Simulation summary

We ran DFT-r2SCAN on β-TiCu3 and found that its shear elastic modulus is 58 GPa and its Young's modulus of elasticity is 156 GPa. We ran r2SCAN+U on PbMn15O4F24 (Cm, no. 8) and found that its magnetization M is 0.0 μB/atom. We ran DFT-r2SCAN on BeAl2SiN4(210) (Pmn2_1, no. 31) and found that its E_surf is 2.3 J/m². We ran r2SCAN+U on ZrV2O6(11-2) (Cm, no. 8) (remark: perhaps lowered by a distortion) and found that its E_surf is 0.9 J/m². We ran r2SCAN+rVV10 on (pentafluorophenyl)silver(I) (AgC6F5) (Cmcm, no. 63) and found that its formation energy from the elements is -0.7 eV atom⁻¹. We ran a hydrogen-like model (on r2SCAN+rVV10's band mass) on an interstitial Cu atom (Cu_i) in ordered Bi2Se0.5S2.5 (C2/m, no. 12) (remark: a hydrogen-like estimate) and found that its depth of the donor charge transition level from the CBM is 0.00 eV. When Pb2Bi2Te5(0001) (P-3m1, no. 164) is calculated with r2SCAN+rVV10, the valence band maximum below the vacuum level is 5.6 eV. We ran DFT-r2SCAN on Ba2Ir3O10 (C2/m, no. 12) and found that its bulk modulus is 131 GPa. When CsSbO2 (C2/c) is calculated with DFT-HSE06, the calculated bandgap is 3.4 eV. We ran band alignment in G0W0 (on r2SCAN's bands) on InAsS4(001) (I-4, no. 82) and found that its E_vac − E_VBM at the G0W0 level is 7.59 eV and its G0W0 electron affinity is 4.15 eV. We ran DFT-r2SCAN on the (131) surface of Zr3AsN (Cmcm) and found that its E_vac − E_F is 3.5 eV. When Zn2Ga2O5(11-20) (R3m, no. 160) is calculated with band alignment (HSE06, as a correction to r2SCAN), the CBO with respect to cubic SiC (HSE06) is 0.31 eV, the HSE06 valence band offset (hole barrier) from cubic SiC is 0.44 eV and the minimum band offset relative to cubic SiC at the most stable surface (HSE06) is 0.31 eV.